DFT results

[r²SCAN] BaCd₂(1 1 0) slab [#74], d_slab = 8.8 Å: surface energy = 0.63 J/m²
[r²SCAN+D4] K₃OBr(1 0 1) slab [#127], d_slab = 10.6 Å: surface energy = 0.38 J/m²
[MACE-MPA-0 (machine-learned potential)] MnCoSn₄(1 0 0) slab [#97], d_slab = 12.9 Å: surface energy = 0.74 J/m²
[MACE-MPA-0 (machine-learned potential)] YSc4N5 [C2/m], (100) surface, 9.3 Å film: surface energy = 2.55 J/m²
[HSEsol] PtCuAl4 [C2/m], (100) surface, 6.7 Å film (remark: doubtful: it includes the strain energy of another functional's geometry): surface energy = 1.44 J/m²
[PBEsol] ScTaO₄(1 0 0) slab [#31], d_slab = 5.9 Å: surface energy = 0.54 J/m²
[LDA] KZnSb(112̄0) slab [#187], d_slab = 11.2 Å: surface energy = 0.57 J/m²
[BLYP] ordered PdGe₀.₅Si₀.₅(1 0 0) slab [#4], d_slab = 14.8 Å (remark: doubtful: it includes the strain energy of another functional's geometry): surface energy = 0.11 J/m²
[MEAM (force field)] FeCo₂Ni(1 1 0) slab [#99], d_slab = 5.2 Å: surface energy = 2.10 J/m²
[HSE06] AmCl₃(101̄0) slab [#176], d_slab = 12.7 Å (remark: doubtful: it includes the strain energy of another functional's geometry): surface energy = -0.08 J/m²
[PET-OMat-S (machine-learned potential)] Pb4SnSe4Te [Cm], (010) surface, 6.5 Å film: surface energy = 0.39 J/m²
[PET-OMat-S (machine-learned potential)] HfTiNbSn(1 1 0) slab [#99], d_slab = 12.3 Å: surface energy = 1.48 J/m²